Calculated properties

DFT (LDA) gives AuK3Se2 (R-3c) a computed widest gap near the Fermi level of 1.916 eV and a computed gap between filled and empty levels of 1.916 eV.
DFT (LDA) predicts that CrAu5 (Cmmm) has a density of states within about 0.4 eV of the Fermi level of 0.461 states/eV per atom and a largest spin moment on one atom of 3.551 μB.
HSEsol predicts that a neutral Sc vacancy (next to 1 Co, 4 Pd, 6 Sc and 3 Zn) in Sc4CoPd2Zn (R-3m) (32-atom cell) has a density of states within about 0.4 eV of the Fermi level of 0.444 states/eV per atom.
DFT-r2SCAN gives Sc2Mn3Al (R-3m) a lattice constant a of 4.868 Å and a lattice constant c of 12.73 Å.
MACE-MPA-0 (machine-learned potential) predicts that a Ti dopant on a Sc site in Pd3Sc3Mg2 (P6_3/mcm) (1 in 12) has a substitution energy of 0.9 eV.
In experiments on CoCs3Cl5 (I4/mcm), the ordered moment is 3.2 μB (tetragonal, for Co, neutron diffraction). DFT-PBEsol predicts that CoCs3Cl5 (I4/mcm) has a largest spin moment on one atom of 2.360 μB.
DFT-PBEsol gives In substituting for Zn (site 1 of 2) in Mg4Zn3O7 (R-3m) (16.7% In) a computed widest gap near the Fermi level of 0.616 eV and a computed gap between filled and empty levels of 0.000 eV.
DFT-PBEsol predicts that a Sn dopant on a Si site in magnesium silicide (Pnma) (1 in 16) has a density of states within about 0.4 eV of the Fermi level of 0.235 states/eV per atom.
r2SCAN+rVV10 predicts that a neutral O vacancy defect (site 5 of 5) in NiSe2V2O10 (P-1) (30-atom cell) has a computed widest gap near the Fermi level of 0.764 eV and a computed gap between filled and empty levels of 0.378 eV.
AM05 gives a neutral Cd vacancy defect (site 1 of 4) in Cd4Mg2Se3Te3 (Cm) (36-atom cell, from the pure elements) (remark: doubtful: it includes the strain energy of another functional's geometry) a formation energy of 2.9 eV.
DFT-HSE06 gives Nb6Mo5Cu (Immm) (remark: doubtful: it includes the strain energy of another functional's geometry) a formation energy of -0.1 eV per atom.
optB88-vdW gives a film with its surfaces parallel to the (100) planes of Fe10Si (about 10 Å thick) a net magnetic moment of 2.1 μB per atom.
SCAN+rVV10 gives a neutral Sc vacancy defect in ScYNa2Se4 (P2/m) (32-atom cell) (remark: doubtful: the moment doesn't fit the electron count, so bands are partly filled on this k-mesh) a computed widest gap near the Fermi level of 1.865 eV and a computed gap between filled and empty levels of 0.000 eV.
r2SCAN+SOC gives a neutral S vacancy (site 1 of 3) in a sheet of Nb2RhS6 (45-atom cell) a work function of 5.9 eV.
DFT-r2SCAN gives a neutral Zr vacancy in CuZr2Sb3 (P-4m2) (24-atom cell, from the pure elements) a formation energy of 3.2 eV.
HSE03 predicts that Pb3SeTe2(100) surface (Pmmn) (4.5 Å film) has a computed smallest direct gap of 1.572 eV.
DFT-HSE06 gives Ta2Sr4PN5 (C2/c) (far pair) a computed widest gap near the Fermi level of 2.858 eV, a computed gap between filled and empty levels of 2.858 eV and an interaction energy of the pair (negative for attraction) of -0.476 eV.
MACE-MPA-0 (machine-learned potential) predicts that NiIrMo2Ge2 (P-4m2) has a formation energy of -0.1 eV per atom.
PET-OMat-S (machine-learned potential) gives a Ge dopant on an As site in Sc8CAs3S3 (R-3m) (1 in 6) a substitution energy of 1.3 eV.
PET-MAD-S 1.6 (machine-learned potential) predicts that an I dopant on a Te site in Al3AgAs2Te2 (P-4m2) (1 in 8) has a substitution energy of 0.4 eV.
DFT-r2SCAN predicts that a Pb dopant on a Tl site in TcTl2F6 (P-3m1) (1 in 6) (remark: doubtful: the average over energy may be far from the value at the Fermi level itself, and can even change the other way) has a density of states within about 0.4 eV of the Fermi level of 0.921 states/eV per atom.
TM predicts that Sc2Hf2Ir3 (R-3m) has a density of states within about 0.4 eV of the Fermi level of 0.381 states/eV per atom.
DFT-r2SCAN predicts that ZnCd4Mg3O8 (Pmm2) has a formation energy of -1.9 eV per atom.
DFT-PBEsol gives a Li dopant on a Ni site in nickel aluminate (I4_1/amd) (1 in 4) a lattice constant a of 5.681 Å, a lattice constant c of 8.059 Å, a mean distance from the doped site to its 4 nearest neighbours of 1.941 Å and a change in volume per atom of -0.974 %.